Ni3Te2Se4 (C2/m), (010) surface, 7.3 Å film by r²SCAN → surface formation energy 0.61 J m-2
SrAuAg (Pnma, No. 62), (110) surface plane, 4.0 Å thick by HSE (remark: doubtful: it includes the strain energy of another functional's geometry) → surface formation energy 0.71 J m-2
BaRhPtIn2 (P4/nmm, No. 129), (100) surface plane, 7.0 Å thick by optB88-vdW (remark: doubtful: it includes the strain energy of another functional's geometry) → surface formation energy 1.00 J m-2
Co4Pt3Pd2Ni (P4/mmm), (110) surface, 7.5 Å film by r²SCAN → surface formation energy 2.00 J m-2
BaSbAs (P3m1, No. 156), (11-20) surface plane, 12.0 Å thick by LDA (remark: doubtful: it includes the strain energy of another functional's geometry) → surface formation energy 0.42 J m-2
Au4InSi (P-1, No. 2), (100) surface plane, 8.9 Å thick by LDA (remark: doubtful: it includes the strain energy of another functional's geometry) → surface formation energy 1.09 J m-2
BaTiBi3 (P63/mmc, No. 194), (10-10) surface plane, 6.5 Å thick by BEEF-vdW (remark: doubtful: it includes the strain energy of another functional's geometry) → surface formation energy 0.28 J m-2
Mg2Au9 (C2/m, No. 12), (001) surface plane, 12.4 Å thick by HSE (remark: doubtful: it includes the strain energy of another functional's geometry) → surface formation energy 1.08 J m-2
AgCu5 (Amm2, No. 38), (010) surface plane, 5.3 Å thick by r2SCAN+D3(BJ) (remark: doubtful: it includes the strain energy of another functional's geometry) → surface formation energy 1.98 J m-2
ordered In0.2Ga0.8Sb (Imm2, No. 44), (100) surface plane, 4.4 Å thick by HSE (remark: doubtful: it includes the strain energy of another functional's geometry) → surface formation energy 0.40 J m-2
TaAu2Cu (P4/mmm, No. 123), (110) surface plane, 6.2 Å thick by r²SCAN → surface formation energy 1.67 J m-2
Sc2Fe3Al (P63/mmc, No. 194), (10-10) surface plane, 4.3 Å thick by r²SCAN → surface formation energy 1.73 J m-2